DFT results

[RPBE//r²SCAN+rVV10] a rearranged form of bare monoclinic HfO2(001), after replacing 8.5 O per nm² by 2 F each, 1.05 nm² cell (remark: a rebuilt layer, which a real surface needn't reach): change in vacuum level on surface modification, aligned to the potential in the slab interior = 1.25 eV
[RPBE//r²SCAN+rVV10] initially pristine α-Al₂O₃(0001) after substitution of 2 Cl for each of 5.1 O atoms per nm², surface unit cell of 1.37 nm² (remark: a rebuilt layer, which a real surface needn't reach): change in vacuum level on surface modification, aligned to the potential in the slab interior = 3.19 eV